Task: estimate the HSE12s result for the (110) face of orthorhombic Ba4AsSe2 (space group Cmcm) (t_film = 8.7 Å) (remark: doubtful: it includes the strain energy of another functional's geometry).
Answer: surface energy 0.42 J/m2

Q: What does PET-OMat-S (machine-learned potential) give for tetragonal Fe5Pt4Pd (space group P4/mmm) (remark: without LO-TO splitting)?
A: The maximum zone-center phonon frequency (no LO-TO splitting) is 291 1/cm.